Calculated properties

## Al in place of Sc at the Σ11 (113)[11̄0] symmetric tilt boundary of an L1_2 Al₃Sc bicrystal, substitutional at Sc, d = 2.6 Å from the GB plane, antisite coverage 1 per 1.11 nm²
DFT (r2SCAN) results
remark: not checked against measurements
energy of the segregated solute minus that of the solute on a substitutional site in bulk Al₃Sc: -0.07 eV